According to transition-state theory on rev-vdW-DF2//r²SCAN+rVV10 (no better than guessing on published processes), the initial uptake of Mo(CO)6 after the inhibitor HCOOH (100 Pa; a full layer wherever it stays) on uncovered Mo(110) vs. NH2/NH-terminated amorphous Si3N4 (4.3 and 4.3 per nm² respectively) (gas-phase precursor at a pressure of 10 Pa) (remark: this method missed its lab check on sticking probabilities; first steps on ideal surfaces, not a film's selectivity; one patch of a glass that a learned potential made; the slab has a lower form; this approach missed its lab check on selectivity; uptake on Si3N4 may be too high) has a log10[uptake rate on Mo(110) / uptake rate on Si3N4] at 150 °C of -7.9.